compound & symmetry & system & theory & remark & result \\
\hline
B3AlN3As & Cm & - & r2SCAN & - & lowest optical phonon at the zone centre (negative if imaginary) 204.1 cm⁻¹ \\
AuAg$_{2}$Sn & I$\bar{4}$m2 & - & PET-OMat-S (machine-learned potential) & - & volume 19.5 Å³ per atom \\
Ta$_{3}$In & Pm$\bar{3}$n & at 6 GPa & r2SCAN & - & density of states within about 0.2 eV of the Fermi level 1.359 states/eV per atom \\
YNbO$_{4}$ & I4$_{1}$/amd & +3% shear strain between [100] and [001] & r2SCAN+D3(BJ)-ATM & - & mean electronic relative permittivity 3.770; long-wavelength refractive index (mean over directions) 1.942 \\
Zn3CdTe4 & Amm2 & - & PBEsol+D3 & - & volume 31.0 Å³ per atom \\
CuAg & I4$_{1}$/amd & - & r2SCAN+SOC & - & density of states within about 0.2 eV of the Fermi level 0.282 states/eV per atom; mean Fermi velocity 11.81 10⁵ m/s \\
Cu$_{8}$Co & I4/mmm & - & PBEsol+SOC & - & density of states within about 0.2 eV of the Fermi level 0.701 states/eV per atom; largest spin moment on one atom 1.141 μB; largest orbital moment on one atom, in size 0.146 μB \\
In4AlBi4Sb & P1 & - & HSE06 & doubtful: it includes the strain energy of another functional's geometry & formation energy -0.09 eV per atom \\
LaOs$_{2}$B$_{2}$ & Fddd & - & r2SCAN+rVV10 & - & density of states within about 0.2 eV of the Fermi level 0.350 states/eV per atom \\
ZnHfN$_{2}$ & R$\bar{3}$m & - & PBEsol & without LO-TO splitting & highest zone-center phonon 631 cm⁻¹ \\
Ca$_{4}$Zn & I4/m & - & PBEsol & - & density of states within about 0.2 eV of the Fermi level 0.986 states/eV per atom; shear modulus (Hill average) 10.19 GPa; Young's modulus (Hill average) 26.46 GPa; elastic constant C11 31.71 GPa; elastic constant C12 20.47 GPa; elastic constant C13 11.03 GPa \\
Zr3Au3Cu2 & P-62m & - & WC & - & density of states within about 0.2 eV of the Fermi level 1.005 states/eV per atom \\